DFT results

According to HSE, a neutral Cd-on-Zn antisite defect in MgCdZn₂O₄ [P4̄2m, tetragonal] (32-atom simulation cell, with respect to the elemental phases) (remark: doubtful: it includes the strain energy of another functional's geometry) has a formation energy of 1.21 eV.
According to SevenNet-l3i5 (machine-learned potential), a neutral O interstitial in Li₆AsSb [P6̄m2, hexagonal] (24-atom simulation cell, with respect to the elemental phases) has a formation energy of -2.57 eV.
According to r²SCAN+D3(BJ)-ATM, a neutral Ga vacancy (site 2 of 5) in InGa5AlAs7 [R3m] (42-atom cell, from the pure elements) (remark: doubtful: it includes the strain energy of another functional's geometry) has a formation energy of 3.87 eV.
At the vdW-DF2 level, a neutral Si monovacancy in Hg₂SiTe₄ [I4̄2m, tetragonal] (35-atom simulation cell, with respect to the elemental phases) (remark: doubtful: it includes the strain energy of another functional's geometry) shows a formation energy of 1.20 eV.
According to PET-OMat-S (machine-learned potential), a neutral Ag monovacancy in Ag₂Sn₃Se₈ [C2/m, monoclinic] (26-atom simulation cell, with respect to the elemental phases) has a formation energy of 0.93 eV.
At the r²SCAN+SOC level, a neutral Hf-on-Cu antisite in HfCu4Zn [F-43m] (24-atom cell, from the pure elements) (remark: doubtful: it includes the strain energy of another functional's geometry) shows a formation energy of 2.42 eV.
According to SevenNet-l3i5 (machine-learned potential), a neutral Sn monovacancy in Zr₅Zn₂Sn [Fmmm, orthorhombic] (32-atom simulation cell, with respect to the elemental phases) has a formation energy of 3.34 eV.
At the HSE level, a neutral Ti vacancy in Ti3Ga2N [P4132] (24-atom cell, from the pure elements) (remark: doubtful: it includes the strain energy of another functional's geometry) shows a formation energy of 2.97 eV.
According to r²SCAN, a neutral Ca vacancy in Ca2Pd3AgSb4 [P-4m2] (30-atom cell, from the pure elements) has a formation energy of 3.36 eV.
At the r²SCAN+D3(BJ) level, a neutral Pd vacancy (site 5 of 5) in ScPd14Ag [P4/mmm] (32-atom cell, from the pure elements) shows a formation energy of 1.51 eV.
At the HSE level, a neutral Ag monovacancy (site 1 of 2) in BaAg₂GeSeTe₃ [P1, triclinic] (32-atom simulation cell, with respect to the elemental phases) (remark: doubtful: it includes the strain energy of another functional's geometry) shows a formation energy of 0.42 eV.
At the HSE level, a neutral Mg monovacancy (11-fold site) in SrMg₆Zn₄ [P6̄m2, hexagonal] (33-atom simulation cell, with respect to the elemental phases) (remark: doubtful: it includes the strain energy of another functional's geometry) shows a formation energy of 1.16 eV.
At the LDA level, a neutral In-on-P antisite defect (next to 1 Ga and 3 In) in In₇GaP₄As₄ [Pmm2, orthorhombic] (32-atom simulation cell, with respect to the elemental phases) (remark: doubtful: it includes the strain energy of another functional's geometry) shows a formation energy of 1.73 eV.
According to r²SCAN, a neutral Ir vacancy (site 1 of 3) in V2Ru3Ir3 [Pm] (32-atom cell, from the pure elements) has a formation energy of 3.03 eV.
At the MS1 level, a neutral O monovacancy in cadmium ferrite [I4₁/amd, tetragonal] (28-atom simulation cell, with respect to the elemental phases) shows a formation energy of 3.28 eV.
According to r²SCAN+SOC, a neutral Hf monovacancy in Hf₂NbAl [P4/mmm, tetragonal] (32-atom simulation cell, with respect to the elemental phases) (remark: doubtful: it includes the strain energy of another functional's geometry) has a formation energy of 2.66 eV.